First-principles data

DFT (r2SCAN) predicts that ClNa [Fm-3m, No. 225] (in tension along [111], other stresses relaxed) (remark: past the first instability in r2SCAN) has a distance between the Na-Cl neighbours that the load stretches most (at 52.5% tensile strain) of 3.367 Å, a distance between the Na-Cl neighbours that the load stretches most (at 55% tensile strain) of 3.407 Å, a distance between the Na-Cl neighbours that the load stretches most (at 57.5% tensile strain) of 3.449 Å and a distance between the Na-Cl neighbours that the load stretches most (at 60% tensile strain) of 3.491 Å.